Calculated properties

2H-aluminium nitride, complex of a scandium substitutional on aluminum and a hafnium substitutional on aluminum, charge 0, spin 1/2, about C1 symmetry, nucleus: Sc with 4 N at 2.05 to 2.11 Å, part of the defect and with the most spin | r²SCAN on HSE06 geometries (remark: transition-metal guests' couplings missed their lab check; the orbital term is left out, and may be large) | isotropic ⁴⁵Sc hyperfine coupling constant A_iso 46.3 MHz | anisotropic hyperfine constant b of ⁴⁵Sc (A∥ = a + 2b) 31.1 MHz
nickel at the Σ7 (321)[-111] symmetric tilt grain boundary in fcc rhodium, Rh substitutional site, 0.5 Å off the boundary plane, 1 solute/0.81 nm² | r2SCAN (remark: this method missed its lab check) | segregation energy relative to a substitutional site in bulk Rh (negative = favorable segregation) -0.23 eV
hydroxylated wurtzite ZnO(0001), with 5.6 bridging OH per nm², surface O atom (bonded to H and 2 Zn; accepting an H bond from O; 0.2 Å above the adsorbate-free surface's top heavy atom; one of 2 alike) beside reacted AlCl3 (split into AlCl2 (on O and Zn) and Cl (on Zn)), coverage 0.92 per nm² | r²SCAN ΔSCF on r²SCAN+rVV10 geometries (remark: its lab check passed, but had no case like this; the slab has an unscreened polarization field; other products may be lower) | relaxation contribution to the O 1s chemical shift with respect to the substrate peak 1.05 eV
diamond-cubic germanium (space group Fd-3m), complex of a substitutional sulfur atom and a substitutional boron atom, total magnetic moment 0 μB for q = +1 and 1 μB for q = 0 | HSE06 | E(0/+) - E_VBM 0.39 eV | E_CBM - E(0/+) 0.40 eV
α-aluminium oxide, complex of a native oxygen interstitial and a lanthanum substitutional on aluminum, charge +2, spin 1, about C1 symmetry, nucleus: O with 3 Al at 1.85 to 1.94 Å, 1 O at 2.10 Å and 1 La at 2.25 Å, 2.1 Å from the atom with the most spin | DD-PBE0 on HSE06 geometries | isotropic hyperfine parameter a for ¹⁷O -41.2 MHz | axial component of the ¹⁷O hyperfine tensor, (A∥ − A_iso)/2 -27.9 MHz | quadrupolar coupling constant χ of oxygen-17 -5.02 MHz | Voronoi spin population of the atom 0.329 electrons
o-Hf0.5Zr0.5O2(100) on a-SiO2, O atom (bonded to 2 Hf at 2.06 to 2.59 Å and 2 Zr at 2.07 to 2.15 Å; 2.8 Å from the defect's centre; 2.9 Å into the orthorhombic Hf0.5Zr0.5O2 from the interface) at an O vacancy (charge +1; spin moment 1 μB; 4.5 Å into the orthorhombic Hf0.5Zr0.5O2 from the interface) in a stack | HSE06 (remark: one small model of the interface; the alloy is an ordered stand-in) | ground-state intrinsic atomic orbital charge q_IAO of O -0.77 e
amorphous oxide with a metal composition of In:Ga:Zn = 1:3:6, O atom (bonded to 1 In, 1 Ga and 1 Zn; 3.14 Å from the defect) at an O vacancy with one H 2.4 Å away (charge -1; as H on metal; the missing O was bonded to 2 In, 1 Ga and 1 Zn; the metals nearest to the vacant site are In at 1.7 Å, Ga at 1.9 Å, Zn at 2.3 Å, In at 2.6 Å and Zn at 3.4 Å) | r2SCAN (remark: not checked against measurements; a learned potential made the glass; it may ionize in a larger cell; metals trap two of the electrons, and in HSE06 such forms are almost never as stable as charge +1; without the cell's charged background, about 0.2 eV higher per unit of positive charge; with the core hole its sign may differ) | O 1s binding energy shift in the initial-state approximation, relative to the O mean in the pristine film -0.38 eV | O 1s binding energy shift without final-state effects, relative to the same atom in the absence of the defect -0.08 eV
monoclinic HfO2 (space group P21/c), S on O's site next to Si on Hf's site, charge 0, on the O site with 4 Hf at 2.14 to 2.25 Å | r2SCAN (remark: such values missed their lab check, which had only other elements; the frozen core may make Hf's shifts 10 to 20% too large) | Hf 4f EB(defective) − EB(pristine) in the initial-state picture for an atom 3.1 Å from the defect centre -0.17 eV | Hf 4f EB(defective) − EB(pristine) in the initial-state picture for an atom 3.2 Å from the defect centre -0.30 eV | Hf 4f EB(defective) − EB(pristine) in the initial-state picture for an atom 3.5 Å from the defect centre -0.02 eV | Hf 4f EB(defective) − EB(pristine) in the initial-state picture for an atom 3.6 Å from the defect centre 0.27 eV | Hf 4f EB(defective) − EB(pristine) in the initial-state picture for an atom 3.7 Å from the defect centre -0.09 eV | Hf 4f EB(defective) − EB(pristine) in the initial-state picture for an atom 4.1 Å from the defect centre -0.25 eV
ordered Hf0.5Zr0.5O2 (space group Pc), complex of an yttrium substitutional on zirconium and an aluminum substitutional on zirconium, polar orthorhombic phase, Hf and Zr in alternate (001) planes, charge -1, spin 1/2, about C1 symmetry, nucleus: Hf with 7 O at 2.06 to 2.32 Å, 3.58 Å from the atom with the most spin | PBEsol on HSE06 geometries (remark: this charge is never the stable one) | Voronoi spin population of the atom -0.001 electrons
first transition state in the aqueous cleavage of the Si-C bond of Si(OSiH3)(OH)2-CH3 (a cluster model of a low-k organosilicate) by water (helped by ethylenediamine), 3 further explicit waters, etchant at 1 mol/L, associative path; at this point: Si-O forms and H transfer | ωB97M-V/SMD//B3LYP-D4 | WBI(Si–C_leaving) 0.78 | IAO partial charge of the central Si 1.77 e | leaving-carbon IAO charge -0.92 e | Wiberg bond index of the forming Si–O bond 0.34
bare Cu2O(111), reaction WF6 → WF5* + F* (dissociative adsorption), cell area 1.24 nm² | HSE06-D3(BJ)//r²SCAN+rVV10 (remark: r2SCAN+rVV10 missed its lab check on barriers; other bonds change too) | energy barrier relative to the adsorbed reactants 0.30 eV | overall barrier height, max(Ej − Ei) over all states i and later states j 0.30 eV
a-InGaO (In:Ga = 2:1), O atom (neighbours In at 2.12 Å (which has 6 O), In at 2.16 Å (5 O), In at 2.20 Å (7 O), In at 2.27 Å (6 O)), pristine structure from quench run 2, 1 eV line broadening, absolute energy scale set by the measured peak of ZnO | LAK with a full core hole on r²SCAN geometries (remark: not checked against measurements; a learned potential made the glass) | O K-edge XAS peak cross-section (1st of 3 peaks) 1.03 Mb | O K-edge absorption cross section at the 2nd of 3 peaks 0.84 Mb | maximum cross-section of the 3rd of 3 peaks in the O K-edge absorption spectrum 0.38 Mb
clean Mo(110), band of the umbrella of CH3 bonded to Ga (one mode per cell) at the reacting site after the step GaMe3 → GaMe2* + Me*, 1.1 nm² surface cell | PBEsol (remark: such values missed their lab check in r2SCAN+rVV10; the product may have lower forms) | ν̃_harm 1133 cm⁻¹
TS geometry for migration of atomic fluorine into the NiSi(111) surface terminated by both Ni and Si, axes b < a < c, the most weakly bound atom of an adsorbed layer of 5.2 F atoms/nm² (4 per cell), with the others left on the surface, between its most stable site up to 2.15 Å deep and that 2.15 to 4.3 Å deep | rev-vdW-DF2 | ν⊥(F) (lower of two modes perpendicular to the path, fixed host) 232 cm⁻¹ | wavenumber ν̃ of the higher of two localised F modes across the path in a static lattice 550 cm⁻¹
cubic Mo3Al (space group Pm-3n), free-standing (100) nanofilm (thickness 1.42 nm), 11 atomic planes, Al/Mo termination top and bottom | RPBE on rescaled r²SCAN geometries | g(EF), electronic density of states per atom at the Fermi level 0.601 states/(eV atom)
β-gallia, complex of a silicon substitutional on gallium and a beryllium substitutional on gallium, charge 0, at a 4-fold site of Ga, C1 symmetry, local vibrational mode: the 3rd highest of 4 | PBEsol at r²SCAN's lattice (remark: its lab check passed, but had no case like this; may lie within the host's longitudinal optical band) | ν_harm 807 cm⁻¹